r²SCAN-D4/SMD//B3LYP-D4 run on the aqueous cleavage of the Si-N bond of Si(OH)3-NHSiH3 (a cluster model of silicon nitride) by acid hydrolysis with H3O⁺, 4 further explicit waters, etchant at 1 mol/L, associative path (remark: this method missed its lab check; in ωB97M-V/SMD it lies below a neighboring minimum, so is no barrier from that side) finished: Gibbs free energy change from the isolated reactants to the second transition state (hydrogen transfer) at 25 °C = 16.2 kJ/mol
PBE0-D3(BJ)/SMD//B3LYP-D4 run on aqueous cleavage of the Si-O bond of Si((CH2)3NH2)(OH)2-OSiH3 (a cluster model of a low-k film or a silane's monolayer) by acid hydrolysis with H3O⁺, 3 further explicit waters, etchant at 1 mol/L, associative path (remark: this method missed its lab check; in ωB97M-V/SMD it lies below a neighboring minimum, so is no barrier from that side) finished: Gibbs free energy change from the isolated reactants to the second transition state (hydrogen transfer) at 25 °C = 56.3 kJ/mol, relative Gibbs energy of TS3 (Si-O scission and H transfer, 25 °C, separated reactants = 0) = 50.9 kJ/mol
ωB97M-V/SMD//B3LYP-D4 run on cleavage of the Si-N bond of SiF2-NH in ring SiF2NH(SiH2NH), a cluster model of silicon nitride, by HF plus H3O⁺ in water, 3 further explicit waters, etchant at 1 mol/L, its parts already together, associative path (remark: this method missed its lab check; in ωB97M-V/SMD it lies below a neighboring minimum, so is no barrier from that side; a structure keeps a stray imaginary mode) finished: ΔG(isolated reactants → transition state 2) for cleavage of the Si–N bond at 25 °C = -85.4 kJ/mol
ωB97M-V/SMD//B3LYP-D4 run on the aqueous cleavage of the Si-N bond of Si(OSiH3)3-NHSiH3 (a cluster model of silicon oxynitride) by HO2⁻ (keeping its O-O bond), 3 further explicit waters, etchant at 1 mol/L, associative path (remark: this method missed its lab check; in ωB97M-V/SMD it lies below a neighboring minimum, so is no barrier from that side) finished: Gibbs free energy change from the isolated reactants to the second transition state (hydrogen transfer) at 25 °C = 28.9 kJ/mol, free energy of the third transition state (Si-N bond breaking) with respect to the isolated reactants at 25 °C = 26.9 kJ/mol
ωB97M-V/SMD//B3LYP-D4 run on SiH(SiH3)2-H + HF (Si-H cleavage in water, Si cluster model), 2 further explicit waters, etchant at 1 mol/L, associative path (remark: this method missed its lab check; in ωB97M-V/SMD it lies below a neighboring minimum, so is no barrier from that side) finished: ΔG‡ of TS2 (Si–H scission with H transfer, 25 °C) measured from the separated reactants = 108.4 kJ/mol
ωB97M-V/SMD//B3LYP-D4 run on the aqueous cleavage of the Si-H bond of Si(OSiH3)(SiH3)2-H (a cluster model of silicon's native oxide) by OH⁻ with N(CH3)4⁺, 3 further explicit waters, etchant at 1 mol/L, its parts already together, associative path (remark: this method missed its lab check; no saddle was found, so a constrained structure stands in for it) finished: ΔG(isolated reactants → transition state 2) for cleavage of the Si–H bond at 25 °C = 33.4 kJ/mol
DLPNO-CCSD(T)/CBS//B3LYP-D4 plus ωB97M-V/SMD solvation run on Si-O bond cleavage in Si(OH)F2-OH by HF in aqueous solution, 3 further explicit waters, etchant at 1 mol/L, associative path (remark: this method missed its lab check; in ωB97M-V/SMD it lies below a neighboring minimum, so is no barrier from that side) finished: Gibbs free energy change from the isolated reactants to the second transition state (hydrogen transfer) at 25 °C = 15.7 kJ/mol
ωB97M-V/C-PCM//B3LYP-D4 run on Si-P bond breaking in the cluster Si(OH)3-PH2, modelling phosphorus-doped silicon, by OH⁻ in aqueous solution, 3 further explicit waters, etchant at 1 mol/L, associative path (remark: this method missed its lab check; in ωB97M-V/SMD it lies below a neighboring minimum, so is no barrier from that side) finished: ΔG(isolated reactants → transition state 2) for cleavage of the Si–P bond at 25 °C = -1.8 kJ/mol
ωB97M-V/C-PCM//B3LYP-D4 run on In–O bond cleavage in InCl2(H2O)-OIn(OH)2(H2O) (a cluster model of In2O3) by H2O2 in aqueous solution with the reagent's O–O bond left intact, 3 further explicit waters, etchant at 1 mol/L, a path on which the metal first binds the new group (remark: this method missed its lab check; in ωB97M-V/SMD it lies below a neighboring minimum, so is no barrier from that side; includes the metal's uptake of water; the metal may hold too few waters; forms with a further bridge, which can be much lower, were left out) finished: Gibbs free energy change from the isolated reactants to the second transition state (hydrogen transfer) at 25 °C = -86.5 kJ/mol
DLPNO-CCSD(T)/CBS//B3LYP-D4 plus ωB97M-V/SMD solvation run on aqueous-phase Si–N bond scission by HF + H3O⁺ in the SiCN model cluster SiF3-NHCH3, 3 further explicit waters, etchant at 1 mol/L, its parts already together, associative path (remark: this method missed its lab check; no saddle was found, so a constrained structure stands in for it) finished: free energy of the second transition state (Si–F bond formation and hydrogen transfer) with respect to the isolated reactants at 25 °C = -31.3 kJ/mol
PBE0-D3(BJ)/SMD//B3LYP-D4 run on the aqueous cleavage of the Si-Ge bond of Si(GeH3)3-GeH3 (a cluster model of SiGe) by NH2O⁻, 3 further explicit waters, etchant at 1 mol/L, associative path (remark: this method missed its lab check; no saddle was found, so a constrained structure stands in for it) finished: ΔG(isolated reactants → transition state 2) for cleavage of the Si–Ge bond at 25 °C = 51.8 kJ/mol
ωB97M-V/C-PCM//B3LYP-D4 run on NH3-assisted hydrolysis of the Si–N bond in the silicon oxynitride cluster model Si(OSiH3)(NH2)2-NHSiH3 in aqueous solution, 3 further explicit waters, etchant at 1 mol/L, associative path (remark: this method missed its lab check; in ωB97M-V/SMD it lies below a neighboring minimum, so is no barrier from that side) finished: Gibbs free energy change from the isolated reactants to the second transition state (hydrogen transfer) at 25 °C = 52.5 kJ/mol, ΔG(TS3, H transfer) vs. separated reactants at 25 °C = 53.6 kJ/mol, relative Gibbs energy of TS5 (H transfer, 25 °C, separated reactants = 0) = 51.2 kJ/mol
ωB97M-V/SMD//B3LYP-D4 run on aqueous cleavage of the Ti-N bond of Ti(OOH)(OH)2-NHTi(OH)3 (a cluster model of titanium nitride in peroxide) by H2O2 (keeping its O-O bond), 3 further explicit waters, etchant at 1 mol/L, a path on which the metal first binds the new group (remark: this method missed its lab check; in ωB97M-V/SMD it lies below a neighboring minimum, so is no barrier from that side; includes the metal's uptake of water; the metal may hold too few waters; forms with a further bridge, which can be much lower, were left out) finished: Gibbs free energy change from the isolated reactants to the second transition state (hydrogen transfer) at 25 °C = -0.8 kJ/mol
LC-ωPBE-D3(BJ)/SMD//B3LYP-D4 run on Si-Si bond cleavage in SiH(NH2)2-SiH3 by HF in aqueous solution (Si-rich SiN_x cluster model), 3 further explicit waters, etchant at 1 mol/L, associative path (remark: this method missed its lab check; in ωB97M-V/SMD it lies below a neighboring minimum, so is no barrier from that side) finished: free energy at 25 °C of the second activated complex (2 hydrogen transfers) relative to the sum of the individual reactant free energies = 3.8 kJ/mol
r²SCAN-D4/SMD//B3LYP-D4 run on aqueous cleavage of the Si-O bond of Si-OH at a corner of the cage Si4O6, whose other corners bear H (a cluster model of SiO2) by water (helped by H3PO4), 3 further explicit waters, etchant at 1 mol/L, associative path (remark: this method missed its lab check; in ωB97M-V/SMD it lies below a neighboring minimum, so is no barrier from that side; a structure keeps a stray imaginary mode) finished: free energy at 25 °C of the second activated complex (2 hydrogen transfers) relative to the sum of the individual reactant free energies = 43.3 kJ/mol
ωB97M-V/SMD//B3LYP-D4 run on aqueous cleavage of the Ti-N bond of Ti(NH2)3-NHTi(NH2)3 (a cluster model of a nitrogen-rich nitride of Ti) by HO2⁻ (keeping its O-O bond), 3 further explicit waters, etchant at 1 mol/L, a path on which the metal first binds the new group (remark: this method missed its lab check; in ωB97M-V/SMD it lies below a neighboring minimum, so is no barrier from that side; includes the metal's uptake of water; the metal may hold too few waters; forms with a further bridge, which can be much lower, were left out) finished: Gibbs free energy change from the isolated reactants to the second transition state (hydrogen transfer) at 25 °C = -307.8 kJ/mol